According to r²SCAN+rVV10, Cs2AgYBr6 [Fm-3m] has a net moment of 0.00 μB/atom. At the r²SCAN+rVV10 level, trirutile-type lithium hexafluorotitanate shows a net moment of 0.00 μB/atom. At the DFT-r2SCAN level, marcasite-type osmium diphosphide shows a net moment of 0.00 μB/atom. At the DFT-r2SCAN level, Ba2BiScO6 [Fm-3m] shows a net moment of 0.00 μB/atom. According to DFT-r2SCAN, actinium dihydride (AcH2) [Fm-3m] has a net moment of 0.00 μB/atom. At the r²SCAN+rVV10 level, half-Heusler LiMgSb [F-43m] shows a net moment of 0.00 μB/atom. At the r²SCAN+rVV10 level, cubic cesium lead tribromide shows a net moment of 0.00 μB/atom. According to DFT-r2SCAN, K3GaF6 [Fm-3m] has a net moment of 0.00 μB/atom.